Calculated properties

Sr-substituted m-phase HfO2 (P21/c) with a Sr cation fraction of 3.12% and a compensating O-vacancy fraction of 1.56%, epitaxially strained to the (111) plane of the polar phase at +3% biaxial strain, in its own lowest-energy orientation, single Hf31SrO63 SQS by DFT-LDA (remark: not checked against measurements) → ΔE vs. polar Pca21 film -46.6 meV per formula unit